Calculated properties

| Compound | Space group | Case | Functional | Result |
|---|---|---|---|---|
| cubic MoNaRb₂F₆ | Fm3̄m | - | r2SCAN | site magnetic moment (max.) 1.70 μ_B; magnetisation μ0M 0.00 T; E(lowest non-FM order) − E(FM) 0.0 meV per magnetic atom |
| orthorhombic Ga₁₃Sc₅ | Cmmm | - | r2SCAN | formation enthalpy -0.54 eV/atom |
| CsInI2 | P4/nmm | - | HSE06 | calculated band-gap energy 2.11 eV |
| Zn2MnO4 | Imma | - | PBE | magnetization M 0.00 μ_B/atom |
| triclinic Re₃CuTe₄Br₂ | P1̄ | - | r2SCAN+rVV10 | magnetization M 0.00 μ_B/atom |
| Be7B3O7N3 | Pmm2 | - | PBE | G 198 GPa; Young's modulus (Y) 470 GPa |
| triclinic (C₂H₄O₂)₂(Cl₂) | P1̄ | - | r2SCAN+D4 | volumetric mass density 1.49 g/cm^3; energy above the lowest-energy combination of other phases 325 meV per atom |
| tetragonal Mn₂CdO₄ | I4₁/amd | - | r2SCAN+rVV10 | formation enthalpy -1.92 eV/atom |
| rhombohedral PtCo₃Fe | R3m | - | r2SCAN | site magnetic moment (max.) 3.12 μ_B; magnetisation μ0M 1.77 T; absolute spin polarisation at the Fermi level 44 %; E(lowest non-FM order) − E(FM) 122 meV per magnetic atom |
| hexagonal SnRhTa | P6̄2m | - | r2SCAN | volumetric mass density 12.94 g/cm^3; energy above the lowest-energy combination of other phases 291 meV per atom; cohesive energy 5.79 eV/atom; total density of states (TDOS) at EF 0.75 per eV per atom |
| monoclinic Lu₂PbF₈ | Cm | - | HSE06 | formation enthalpy -3.73 eV/atom |
| rhombohedral FeLaO₃ | R3̄c | element: Fe | PBEsol+U+V | mean linear-response U 6.20 eV; average metal–ligand intersite Hubbard V from linear response 0.95 eV; d-projected weight at the valence-band maximum (VBM) within PBEsol+U+V 12 % |